{"compound": "LaYB2O6", "space_group": "P-1", "method": "HSE06", "computed minimum vertical gap between the valence and conduction bands [eV]": 6.85}
{"compound": "Co6GaB2", "space_group": "Immm, #71", "method": "r²SCAN", "volume [Å3/atom]": 9.6}
{"compound": "strontium cyanamide (SrCN2)", "space_group": "R-3c, #167", "system": "spin-restricted", "method": "r²SCAN", "calculated density [g/cc]": 3.05, "cohesive energy Ec [eV atom⁻¹]": 5.64}
{"compound": "GdIn7Se20", "space_group": "P1, #1", "system": "(001) slab", "method": "r2SCAN+rVV10", "surface energy γ [J/m2]": 0.23}
{"compound": "Cu15Sc7Ir8O30", "space_group": "C2/m, #12", "method": "HSE06", "total magnetic moment per atom [μ_B/atom]": 0.00}
{"compound": "CuTaS3", "space_group": "Pnma, #62", "system": "V_Cu", "method": "r2SCAN, against HSE06's band edges", "donor transition level below the conduction band minimum [eV]": 1.04, "acceptor level above the VBM [eV]": 0.10, "deepest defect level measured from the nearest band edge [eV]": 0.10}
{"compound": "Co2RhIr", "space_group": "R3m, #160", "method": "r²SCAN", "E_f [eV atom⁻¹]": 0.04}
{"compound": "lanthanum dioxymonocyanamide (La2O2(CN2))", "space_group": "P-3m1, #164", "method": "HSE06", "computed bandgap energy [eV]": 5.09}
{"compound": "Mg2InSbN4", "space_group": "Pmn21", "method": "r²SCAN", "total magnetic moment per atom [μ_B/atom]": 0.00}
{"compound": "Ni3Pt2Ga10", "space_group": "I4/mmm, #139", "method": "r²SCAN", "shear modulus μ [GPa]": 44, "modulus of elasticity in tension [GPa]": 119}
{"compound": "cesium tantalate (CsTaO3)", "space_group": "C2/m, #12", "method": "HSE06", "computed bandgap energy [eV]": 5.06}
{"compound": "RaY2Se4", "space_group": "Pnma, #62", "method": "HSE06", "computed minimum vertical gap between the valence and conduction bands [eV]": 2.30, "computed band gap with SOC [eV]": 2.19}
{"compound": "Ba2LaReO6", "space_group": "C2/m, #12", "method": "r²SCAN", "shear modulus μ [GPa]": 43, "modulus of elasticity in tension [GPa]": 117}
{"compound": "HfTi2Ru2Ir", "space_group": "P-3m1, #164", "system": "(11-20) slab, sites: 2", "method": "RPA, on RPBE's structures", "E_ads^RPA(CO) [eV]": -1.84}
{"compound": "scheelite-type PuGeO4", "method": "r2SCAN+rVV10", "shear modulus μ [GPa]": 76, "modulus of elasticity in tension [GPa]": 203}
{"compound": "NbNi2Si2", "space_group": "I4/mmm, #139", "system": "(116) slab, spin-restricted", "method": "r²SCAN", "work function φ [eV]": 4.61}